Computed values

## Si(100)-2×1 fully covered by Br-Si-Si-Br dimers, one impact of a neutral 5 eV F atom, incident along the normal, on a line that passes 0.93 Å from Br 2.1 Å above the top and 0.70 Å from Si at the top, slab at 0 K, depths below the host's highest atom, negative above it
r²SCAN molecular dynamics results
remark: one trajectory, not a mean
projectile nearest-neighbour distance after 1.2 fs: 3.39 Å
projectile nearest-neighbour distance after 9.6 fs: 2.79 Å
projectile nearest-neighbour distance after 18 fs: 2.20 Å
projectile nearest-neighbour distance after 26.4 fs: 1.66 Å
projectile nearest-neighbour distance after 30.9 fs: 1.52 Å
projectile nearest-neighbour distance after 38.3 fs: 1.72 Å

## hydroxylated monoclinic HfO2(-111) with 2.3 terminal OH and 2.3 bridging OH per nm², after 3.1 exchanges per nm² of OH for Cl, one impact of a neutral 50 eV Ar atom, incident along the normal, aimed at a point 0.1 Å from the highest Hf atom, on a line that passes 1.87 Å from O at the top and 0.10 Å from Hf 1.0 Å below the top, slab at 0 K, depths below the host's highest atom, negative above it
r²SCAN molecular dynamics results
remark: the pseudopotentials make the closest collision's repulsion too high; one trajectory, not a mean
projectile nearest-neighbour distance after 24.6 fs: 1.38 Å
projectile nearest-neighbour distance after 33.2 fs: 2.36 Å
projectile nearest-neighbour distance after 39.6 fs: 2.83 Å
projectile nearest-neighbour distance after 45.9 fs: 3.18 Å
projectile nearest-neighbour distance after 52.3 fs: 3.55 Å

## initially bare TiN(100), after 11.2 exchanges per nm² of N for 2 O, one impact of a neutral 25 eV Ar atom, incident along the normal, on a line that passes 1.72 Å from O 0.4 Å above the top and 1.61 Å from O 0.2 Å above the top, slab at 0 K, depths below the host's highest atom, negative above it
r²SCAN molecular dynamics results
remark: one trajectory, not a mean
projectile nearest-neighbour distance after 40 fs: 2.19 Å
projectile nearest-neighbour distance after 53.8 fs: 2.24 Å
projectile nearest-neighbour distance after 72.6 fs: 2.23 Å
projectile nearest-neighbour distance after 97.9 fs: 2.39 Å
projectile nearest-neighbour distance after 134.8 fs: 3.18 Å
projectile nearest-neighbour distance after 151.6 fs: 3.55 Å

## Si0.5Ge0.5(100)-(2×1):Cl surface with one Cl bonded to each dimer atom, one impact of a neutral 15 eV Ar atom, incident along the normal, aimed at a point 0.1 Å from the middle of the widest gap between the top atoms, on a line that passes 1.85 Å from Ge 1.2 Å below the top and 0.23 Å from Ge 2.5 Å below the top, slab at 0 K, depths below the host's highest atom, negative above it
r²SCAN molecular dynamics results
remark: one trajectory, not a mean
projectile nearest-neighbour distance after 1.3 fs: 3.74 Å
projectile nearest-neighbour distance after 8.9 fs: 3.30 Å
projectile nearest-neighbour distance after 16.6 fs: 2.95 Å
projectile nearest-neighbour distance after 24.3 fs: 2.73 Å
projectile nearest-neighbour distance after 32.2 fs: 2.68 Å
projectile nearest-neighbour distance after 40.2 fs: 2.82 Å